Calculations on Ti2CrAg in P4/mmm with r2SCAN yield a number of electrons in occupied 3d states per Ti atom of 2.9, an occupied Ti 3d band centre relative to EF of -1.61 eV, a number of electrons in occupied 3d states per Cr atom of 5.1, an occupied Cr 3d band centre relative to EF of -1.96 eV, a number of electrons in occupied 4d states per Ag atom of 9.8 and an occupied Ag 4d band centre relative to EF of -5.44 eV. Calculations on HoRh2B2C in I4/mmm with r2SCAN yield a number of electrons in occupied 2p states per C atom of 3.4 and an occupied C 2p band centre relative to EF of -4.36 eV.